## La3NiPt2 (#62)
r2SCAN meta-GGA results
principal component of the electric field gradient at the nickel site: 4.50 ×10²¹ V/m²
nickel electric field gradient (EFG) asymmetry parameter: 0.19
absolute value of eQV_zz/h at the nickel nucleus: 17.6 MHz
max. NQR freq. (Ni): 8.86 MHz

## TiNi9Si2 (#123)
r2SCAN meta-GGA results
principal component of the electric field gradient at the titanium site: 1.06 ×10²¹ V/m²
titanium electric field gradient (EFG) asymmetry parameter: 0.00
absolute value of eQV_zz/h at the titanium nucleus: 6.33 MHz
max. NQR freq. (Ti): 1.36 MHz
principal component of the electric field gradient at the silicon site: 0.05 ×10²¹ V/m²
silicon electric field gradient (EFG) asymmetry parameter: 0.00

## VCrPd (#129)
r2SCAN meta-GGA results
principal component of the electric field gradient at the vanadium site: 0.53 ×10²¹ V/m²
vanadium electric field gradient (EFG) asymmetry parameter: 0.00
absolute value of eQV_zz/h at the vanadium nucleus: 0.671 MHz
max. NQR freq. (V): 0.144 MHz
principal component of the electric field gradient at the chromium site: -0.09 ×10²¹ V/m²
chromium electric field gradient (EFG) asymmetry parameter: 0.00

## RbFeF4 (#57)
r2SCAN+U results
principal component of the electric field gradient at the rubidium site: 5.02 ×10²¹ V/m²
rubidium electric field gradient (EFG) asymmetry parameter: 0.62
absolute value of eQV_zz/h at the rubidium nucleus: 16.2 MHz
max. NQR freq. (Rb): 8.62 MHz
principal component of the electric field gradient at the iron site: -8.80 ×10²¹ V/m²
iron electric field gradient (EFG) asymmetry parameter: 0.07

## RaYbSi4N7 (#186)
r2SCAN meta-GGA results
principal component of the electric field gradient at the radium site: -0.75 ×10²¹ V/m²
radium electric field gradient (EFG) asymmetry parameter: 0.37

## Ca3Ga3SbSi2O14 (#150)
r2SCAN meta-GGA results
principal component of the electric field gradient at the calcium site: -1.81 ×10²¹ V/m²
calcium electric field gradient (EFG) asymmetry parameter: 0.43
absolute value of eQV_zz/h at the calcium nucleus: 1.78 MHz
max. NQR freq. (Ca): 0.375 MHz
principal component of the electric field gradient at the gallium site: -5.81 ×10²¹ V/m²
gallium electric field gradient (EFG) asymmetry parameter: 0.30

## V6CuAl5 (#71)
r2SCAN meta-GGA results
principal component of the electric field gradient at the copper site: -3.98 ×10²¹ V/m²
copper electric field gradient (EFG) asymmetry parameter: 0.22
absolute value of eQV_zz/h at the copper nucleus: 21.2 MHz
max. NQR freq. (Cu): 10.7 MHz

## Sc6Mg2N (#225)
r2SCAN meta-GGA results
principal component of the electric field gradient at the scandium site: -3.02 ×10²¹ V/m²
scandium electric field gradient (EFG) asymmetry parameter: 0.00
absolute value of eQV_zz/h at the scandium nucleus: 16.1 MHz
max. NQR freq. (Sc): 3.44 MHz
principal component of the electric field gradient at the magnesium site: 0.00 ×10²¹ V/m²
principal component of the electric field gradient at the nitrogen site: 0.00 ×10²¹ V/m²